DFT results

| Crystal | Space group | Method | Remark | Result |
|---|---|---|---|---|
| Re1 Se1 Te1 | F-43m | r2SCAN+rVV10 | - | flatness of the equilibrium crystal shape 1; elongation of the Wulff shape 1; ΔEf (5 nm particle) -0.152 eV/atom |
| Hf9ZrInGa3C6Sb | P3m1 | r²SCAN | - | flatness of the equilibrium crystal shape 1.69; percentage of total facet area from the dominant form in the equilibrium morphology 47 %; weighted surface energy of the Wulff shape 1.43 J/m2; ΔEf (5 nm particle) -0.634 eV/atom; degree of sphericity of the equilibrium crystal habit 0.82 |
| As1 O6 Te1 Tl1 | Imma | r²SCAN | with most of the surface rearranged | flatness of the equilibrium crystal shape 1.13; percentage of total facet area from the dominant form in the equilibrium morphology 24 %; weighted surface energy of the Wulff shape 0.78 J/m2; ΔEf (5 nm particle) -1.038 eV/atom; degree of sphericity of the equilibrium crystal habit 0.94 |
| Be1 C1 N2 | Cmc21 | r²SCAN | - | flatness of the equilibrium crystal shape 3.13; percentage of total facet area from the dominant form in the equilibrium morphology 92 %; weighted surface energy of the Wulff shape 0.52 J/m2; ΔEf (5 nm particle) -0.538 eV/atom |
| Ag1 B1 O5 Si1 Zn1 | P65 | r²SCAN | - | flatness of the equilibrium crystal shape 1 |
| Au | P4132 | r2SCAN+rVV10 | - | flatness of the equilibrium crystal shape 1; elongation of the Wulff shape 1; ΔEf (5 nm particle) 0.231 eV/atom |